First-principles data

- ordered Ge0.25Si0.75 (space group P3m1), (0001) biaxial strain, ε = +3%: CHGNet 0.3.0 (machine-learned potential) lowest optical phonon at the zone centre (negative if imaginary) 61.71 cm⁻¹
- Li2 O1 (space group Pn-3m): GGA-PBEsol lowest optical phonon at the zone centre (negative if imaginary) -86.95 cm⁻¹
- B2 C1 Li2 Y1 (space group I4/mmm): GGA-PBEsol lowest optical phonon at the zone centre (negative if imaginary) 152.4 cm⁻¹
- C2 Si1 Ti1 (space group P6_3mc): GGA-PBEsol lowest optical phonon at the zone centre (negative if imaginary) 103.2 cm⁻¹
- O2 Pb1 Te1 Ti1 (space group P4/mmm): GGA-PBE lowest optical phonon at the zone centre (negative if imaginary) -442.4 cm⁻¹
- Ni3 Sb2 Sn2 (space group Cm): PET-OMat-S (machine-learned potential) lowest optical phonon at the zone centre (negative if imaginary) 86.09 cm⁻¹
- Co1 Ge2 La1 Ni1 (space group I-4m2): PET-OMat-S (machine-learned potential) lowest optical phonon at the zone centre (negative if imaginary) 97.15 cm⁻¹
- ordered Cs0.5Na0.5F (space group R-3m): GGA-PBEsol lowest optical phonon at the zone centre (negative if imaginary) 81.12 cm⁻¹, mean electronic relative permittivity 2.329